DFT results

monoclinic Li3NpHf2S6 (C2/m, #12)
functional: r²SCAN
DOS at EF with SOC: 0.26 per eV per atom

tetragonal Ca2Cu4Sn3Ge (P-4m2, #115)
functional: r²SCAN
DOS at EF with SOC: 0.36 per eV per atom

tetragonal Ca2AgAu4Ge3 (P-4m2, #115)
functional: r²SCAN
DOS at EF with SOC: 0.35 per eV per atom

triclinic Cr2Ni5Ir2 (P-1, #2)
functional: r²SCAN
DOS at EF with SOC: 1.01 per eV per atom
cohesive energy with SOC: 4.76 eV atom⁻¹